{"compound": "Si-I", "system": "point defect Mn_Si, charge -1, spin 2, about Cs symmetry, nucleus: Si with 4 Si at 2.33 to 2.36 Å, 3.94 Å from the atom with the most spin", "method": "DFT-HSE06", "remark": "may be spin-contaminated; the isotropic part lacks core polarization", "eigenvalue of A(²⁹Si) closest to zero [MHz]": -5.27, "²⁹Si A-tensor principal component of second-largest magnitude [MHz]": -5.30, "silicon-29 hyperfine interaction along the principal axis of strongest coupling [MHz]": -7.07}